DFT results

In experiments on SrSnO3 (perovskite, Pnma) at ambient pressure, the optical gap is 4.06 eV. With GW (G0W0 from PBE), we obtain for cubic strontium stannate (Pm3̄m) (at 5 GPa) a calculated bandgap of 3.1 eV.
With DFT-HSE06, we obtain for Mo₂ReS₈V (P6̄m2) (+2% biaxial strain in the (0001) plane) a maximum local spin moment of 1.107 Bohr magnetons.
With DFT-r2SCAN, we obtain for Ge₃N₈Si₃ (Imm2) (+3% biaxial strain in the (001) plane, other dimensions held) a calculated bandgap of 2.5 eV.
With DFT-PBE, we obtain for PbIn2O4 (Cc) a formation energy of -1.3 eV per atom.
With DFT-PBE, we obtain for Ge₆NbTi₂ (C222) (-3% biaxial strain in the (010) plane) a DOS within ~0.2 eV of EF of 0.344 states/eV per atom, a strain energy of 30.85 meV/atom and an average in-plane stress (σxx + σyy)/2 (tensile > 0) of -10.94 GPa.
With SevenNet-l3i5+D3(BJ) (machine-learned potential), we obtain for Cs2AuAlCl6 (Pmn21) (at 4 GPa) a volume of 25 Å³ per atom.
Calculations on MgCu2O4 (I41/a) (at 1.5 GPa) with DFT-PBE yield a lattice parameter a of 5.420 Å, a lattice parameter c of 9.398 Å, a volumetric mass density of 5.183 g/cm^3, a mean NN distance of 1.892 Å, a minimum first-shell distance around Mg of 2.195 Å and a distance from Mg to its farthest first-shell neighbor of 2.352 Å.
Calculations on Mn₆Na₅O₁₂ (P1) with DFT-r2SCAN yield a net magnetization of 0.7 μB per atom.
Calculations on Pb₃SeSi (P3m1) with LDA (VWN) yield a DOS within ~0.2 eV of EF of 0.367 states/eV per atom.
With GFN1-xTB (tight binding), we obtain for Al₂Ga₅InP₈ (Cm) an incompressibility of 71 GPa.
With MACE-MPA-0 (machine-learned potential), we obtain for O₂RuS₂Sr₂ (I4/mmm) an incompressibility of 86 GPa.
With DFT-PBE, we obtain for BeLa₂Sb₂Te (P6̄m2) (at 1.5 GPa) a directional harmonic mean hole mass ⟨1/mh*⟩⁻¹ of 0.436 mₑ.